First-principles data

Calculations on an O atom (bonded to 1 In and 2 Ga; to 2 In and 2 Ga without the defect; 3.76 Å from the defect) at an O vacancy (charge +2; the missing O was bonded to 1 In and 2 Ga; nearest metals In at 2.0 Å, Ga at 2.3 Å, Ga at 2.5 Å, Ga at 3.5 Å and Ga at 3.7 Å) in amorphous InGaZnO_x (In/Ga/Zn molar ratio 2/3/1) with HSE06 on r²SCAN geometries (remark: such values missed their lab check; a learned potential made the glass; includes a lasting rearrangement of the glass) yield a ¹⁷O quadrupole coupling constant (C_Q) of 4.49 MHz.
With ωB97X-D3(BJ), we obtain for gaseous Ti(CH3)2I2 a dipole moment μ of 2.05 D.
With r²SCAN-D4/SMD//B3LYP-D4, we obtain for Si–Si bond cleavage in the silicon cluster model SiHF$_{2}$-SiH$_{3}$ by HF$_{2}$⁻ in the presence of NH$_{4}$⁺ in aqueous solution (3 extra explicit H2O, [preassociated etchant] = 1 M, associative mechanism) (remark: this method missed its lab check; in ωB97M-V/SMD it lies below a neighboring minimum, so is no barrier from that side) a ΔG‡ of TS4 measured from the separated reactants at 25 °C (step with 2 H transfers) of 13.1 kJ/mol.
With DFT (r2SCAN), we obtain for a zirconium atom occupying an yttrium lattice site complexed with an oxygen self-interstitial in bixbyite yttrium oxide (charge +1, on the Y site with 6 O at 2.25 to 2.33 Å, atom: O with 1 O at 1.48 Å, 1 Zr at 2.14 Å and 2 Y at 2.28 to 2.45 Å, part of the defect) a net Bader charge on O in the ground state of -0.74 e and a change in O Bader charge relative to the perfect crystal of 0.73 e.
With PBEsol ΔSCF on r²SCAN+rVV10 geometries, we obtain for an O atom (bonded to Ru, and to Ga of the surface; one of 2 alike) of intact adsorbed RuO4 on pristine GaAs(110) (at a coverage of 0.74/nm²) (remark: not checked against measurements; partly dissociated, with a bond stretched by over 18%; a bond of the surface opens) an O 1s core-electron binding energy shift (ΔCEBE) relative to O bound to Ru in an isolated RuO$_{4}$ molecule of -4.85 eV.
Calculations on a beryllium atom occupying an aluminum lattice site complexed with a titanium atom occupying an aluminum lattice site in aluminum nitride (charge state +1, Cs symmetry) with RPBE at r²SCAN's lattice yield a ⟨d(Be–N)⟩ over 2 N neighbors of the defect Be of 1.707 Å.
With DFT (r2SCAN), we obtain for Be migration by the vacancy mechanism in Ta (Im-3m) (on Ta's site, paired with a vacancy of Ta) a Q$_{B}$(Be, TS) from Bader charge analysis of 0.26 e, a local magnetic moment on Be in the transition state of 0 μB, a relaxation volume at the saddle point of -12.9 Å3 and a nearest beryllium-tantalum distance at the transition state of 2.69 Å.
With DFT (r2SCAN), we obtain for an In atom (bonded to 5 O at 2.01 to 2.19 Å) in amorphous InGaZnO_x (In/Ga/Zn molar ratio 1/4/1) (quenched sample no. 3, free of defects) (remark: such values missed their lab check, which had only other elements; a learned potential made the glass) an indium-115 quadrupolar coupling C_Q of 283 MHz and an electric field gradient asymmetry parameter of 0.72.
With DFT (r2SCAN), we obtain for an O atom (bonded to 3 Ga; 3.62 Å from the defect) at interstitial H (charge -1; as a hydroxyl; nearest metals Ga at 2.4 Å, Ga at 2.4 Å, Ga at 2.9 Å, Ga at 3.3 Å and Ga at 3.4 Å) in a-Ga$_{2}$O$_{3}$ (remark: such values missed their lab check; a learned potential made the glass; metals trap two of the electrons; includes a lasting rearrangement of the glass) a ¹⁷O quadrupole coupling constant (C_Q) of 5.63 MHz and an electric field gradient asymmetry parameter of 0.54.
With DFT (r2SCAN), we obtain for cubic rhodium aluminide (Pm-3m) ([100] tensile deformation with full transverse and shear relaxation) a small-strain Young's modulus of 291 GPa.
With DFT (LDA), we obtain for Li/P co-substituted wurtzite AlN with cation-site fractions of 4.17% Li and 4.17% P (fully relaxed, one Al$_{44}$Li$_{2}$P$_{2}$N$_{48}$ SQS, uniform switching through the layered hexagonal (P6_3/mmc) structure) (remark: not checked against measurements) an activation barrier for ferroelectric switching of 188.0 meV per formula unit, an end-point energy difference of the switching path (final minus initial) at fixed dopant arrangement of 3.4 meV per formula unit and a spontaneous polarisation along c, taken as half the switched charge of 136.9 μC/cm².
With r²SCAN + Landauer transport, we obtain for Ni at the Σ3 (111)[1-10] symmetric tilt grain boundary (coherent twin) in fcc Rh (substituting for Rh, 3.2 solute atoms per nm²) (remark: this method missed its lab check on pure metals' clean boundaries; what a magnetic solute adds depends strongly on the functional; the functionals differ on the solute's moment; may not be converged) an impurity-induced excess boundary resistance (resistance × area) of 0.0909 fΩ m², a Sharvin-corrected specific resistance of 0.165 fΩ m², a ⟨R⟩, average electron reflection probability of 26.7 % and an areal Landauer conductance of 1.622 ×10¹⁵ S/m².
Calculations on a C atom (in C4H12NSi; bonded to 2 H, N and C; one of 2 alike) of the adsorbed product of the step O-H* + SiH2(NEt2)2 → O-SiH2(NEt2)* + HNEt2 on Ge(100)-(2×1), with one OH and one H on each dimer, and every OH on the same side of the row (coverage 0.78 per nm²) with PBEsol ΔSCF on r²SCAN+rVV10 geometries (remark: not checked against measurements; the product may have lower forms) yield a shift in C 1s binding energy relative to C bonded to 2 H, N and C in gas-phase SiH2(NEt2)2 (BDEAS) of -0.70 eV.
Calculations on a gallium atom occupying a hafnium lattice site complexed with a tungsten atom occupying a hafnium lattice site in ordered Hf$_{0.5}$Zr$_{0.5}$O$_{2}$ (Pc) (polar orthorhombic phase, Hf and Zr in alternate (001) planes, charge 0, spin 1/2, about C1 symmetry, nucleus: O with 1 W at 1.94 Å, 1 Hf at 2.22 Å and 1 Zr at 2.22 Å, 1.94 Å from the atom with the most spin) with hybrid DFT (HSE06) yield an isotropic part of the ¹⁷O hyperfine tensor of 0.16 MHz, a ¹⁷O anisotropic HFCC A$_{aniso}$ (A∥ = A$_{iso}$ + 2A_aniso) of -9.08 MHz, an oxygen-17 quadrupole coupling constant (QCC) of 3.82 MHz, an asymmetry parameter η of 0.27, a spin density integrated over the atom's Voronoi cell of 0.061 electrons and a p contribution to the site's PAW-sphere spin magnetisation of 0.025 electrons.
Calculations on a short-circuited Mo(110)/Hf$_{0.5}$Zr$_{0.5}$O$_{2}$(001)/Mo(110) capacitor with a polar Pca2_1 film (8 cation planes thick, ordered alloy, bcc Mo strained to fit the film, abrupt single-domain model, polarization counted from cubic fluorite, with Sc in place of all the outermost cations and 1/2 O removed for each outermost cation at its top interface, at the top electrode) with RPBE on r²SCAN+rVV10 geometries (remark: the same calculation in r2SCAN+rVV10 missed its lab check; includes any change in the interface's bonding) yield a switching-induced shift of the electron injection barrier (P away from minus toward the electrode) of 1.63 eV.
With PBEsol on r²SCAN geometries, we obtain for vacancy-mediated migration of silver in cubic IrAl intermetallic (Pm-3m) (replacing iridium, with an iridium-site vacancy as its partner) (remark: the same calculation in r2SCAN missed its lab check; an upper bound) an extrinsic diffusion activation energy (fixed vacancy concentration) of 4.64 eV.
Calculations on the etch step (*Si)2(*SiCl)GeCl + Cl(g) → (*Si)(*SiCl)GeCl2 + *Si• (Cl• breaking the Ge-Si back bond, from the Ge side; Ge in place of the reacting Si atom) on Si(100) 2×1 with both atoms of every dimer bearing one Cl (1.18 nm² supercell) with r²SCAN+rVV10 (remark: without the halogen atom's spin-orbit coupling) yield a ZPE correction to the adsorption energy before reaction of 0.01 eV and a zero-point contribution to the reaction energy, referenced to the separated reactants and taken to the product of 0.02 eV.
With PBEsol ΔSCF on r²SCAN+rVV10 geometries, we obtain for a Cl atom (bonded to Si, and to Ti of the surface) of intact adsorbed SiH2Cl2 on hydroxylated anatase TiO$_{2}$ (001) facet with 4.7 singly coordinated OH groups per nm² (at a coverage of 0.78/nm²) (remark: its lab check passed, but had no case like this; the real surface's full reconstruction is left out; partly dissociated, with a bond stretched by over 18%) a binding energy E$_{b}$ of the chlorine 2p3/2 level with respect to the vacuum level of the surface without adsorbates (calibrated to one measured line) of 204.15 eV.
With transition-state theory with Eckart tunneling on ωB97M-V//ωB97X-D3(BJ), we obtain for the gas-phase reaction Rh(acac)(COD) + CH$_{3}$OH → RhH(CH$_{3}$O)(acac)(COD) (acac: acetylacetonate, cod: 1,5-cyclooctadiene) (remark: this method missed its lab check on rates; may be far slower at low pressure) a base-10 logarithm of the high-pressure-limit probability of reaction per collision at 100 °C of -28.0, a base-10 logarithm of the high-pressure-limit probability of reaction per collision at 200 °C of -23.4, a base-10 logarithm of the high-pressure-limit probability of reaction per collision at 300 °C of -20.3 and a base-10 logarithm of the high-pressure-limit probability of reaction per collision at 400 °C of -18.1.
Calculations on one Cl atom captured by the N monovacancy in tetragonal dititanium nitride (P4$_{2}$/mnm) (relative to the defect-free crystal, Cl adjacent to 6 Ti, HCl as Cl source and H$_{2}$ as by-product, pure N as reservoir for the removed N) with DFT (r2SCAN) (remark: not checked against measurements) yield a dissolution energy neglecting zero-point vibrations of 5.13 eV and a zero-point-corrected energy of solution ΔE$_{sol}$ of 5.15 eV.
Calculations on atomic O adsorbed on Ir(211) precovered with 1.8 CH2CHCH2 per nm² (1.09 nm² cell) with optB88-vdW//rev-vdW-DF2 (remark: the same calculation in rev-vdW-DF2 missed its lab check on clean surfaces) yield an energy of formation from H$_{2}$O(g) and H$_{2}$(g) of -0.17 eV and a change in adsorbate binding energy from the clean surface (positive = weakened, negative = strengthened) of 0.09 eV.
With r²SCAN on HSE06 geometries, we obtain for a technetium atom occupying a silicon lattice site in β-silicon nitride (P6$_{3}$/m) (charge 0, spin 1/2, about Cs symmetry, nucleus: Si with 4 N at 1.71 to 1.75 Å, 3.27 Å from the atom with the most spin, mean of 2 alike) a spin density integrated over the atom's Voronoi cell of 0.007 electrons.
Calculations on a zinc atom occupying a gallium lattice site complexed with a missing nitrogen atom in gallium nitride (charge +1, spin 1/2, about Cs symmetry, nucleus: N with 4 Ga at 1.90 to 1.98 Å, 1.9 Å from the atom with the most spin, mean of 2 alike) with PBEsol on HSE06 geometries (remark: this charge is never the stable one) yield a ¹⁴N isotropic hyperfine coupling constant of 5.78 MHz, a ¹⁴N anisotropic hyperfine constant b (A∥ = a + 2b) of 1.60 MHz, a ¹⁴N quadrupole coupling constant e²qQ/h of 0.54 MHz and a spin density integrated over the atom's Voronoi cell of 0.034 electrons.
With HSE06 on r²SCAN geometries, we obtain for an In atom (bonded to 6 O at 2.10 to 2.34 Å) in amorphous In-Ga-Zn oxide (In:Ga:Zn = 3:2:1) (defect-free, quenched sample 8) (remark: such values missed their lab check, which had only other elements; a learned potential made the glass) an indium-115 quadrupolar coupling C_Q of 190 MHz.